PtAu in P4/mmm by DFT-PBEsol -> ΔH<sub>mix</sub> from the Fm-3m end members Pt and Au 79.97 meV per atom